First-principles data

Compound	Case	Method	Remark	Result
unsupported 6-cation-layer HfO2 (010) slab cleaved from the monoclinic P21/c phase	NH3 coverage of 2 per 26 Å² on each side	LDA on r2SCAN+rVV10 geometries	not checked against measurements	surface energy per unit area (mean of both faces, relative to the crystal and free NH3 at 0 K) 0.34 J m-2; ΔE vs. bulk m-phase (P21/c) and free NH3 at 0 K 93.1 meV per cation; ΔE per adsorbed NH3 with respect to the clean film (negative when adsorption is favored) -1.145 eV
isolated slab with 8 metal-atom layers built from bulk P42/nmc Hf0.5Zr0.5O2 in the (100) orientation	Miller indices referred to a 3.6 × 3.6 × 5.2 Å cell, alternating Hf and Zr planes, 3 O replaced by NH per 37 Å² cell on each surface	PBEsol on r2SCAN+rVV10 geometries	not checked against measurements; it may have no barrier to the lower form; only metastable	surface energy per unit area (mean of both faces, relative to the crystal and free NH3 and H2O at 0 K) 2.57 J m-2; E_form referenced to monoclinic P21/c bulk and free molecular NH3 and H2O at 0 K 851.7 meV per cation
a free-standing (001) film of 8 cation layers cut from polar orthorhombic (Pca21) ZrO2	polar axis c, 1×2 cell, with 1 × (O²⁻ added on the positive face and O²⁻ taken off on the negative face) per 53 Å² cell	r2SCAN on r2SCAN+rVV10 geometries	not checked against measurements	surface energy per unit area (mean of both faces) 1.88 J m-2; ΔE_tot w.r.t. the bulk P21/c phase 441.1 meV per cation; E_rel of the parent crystal (reference: bulk monoclinic P21/c) 50.0 meV per cation; vacuum level difference between the polar faces (positive minus negative) -0.14 eV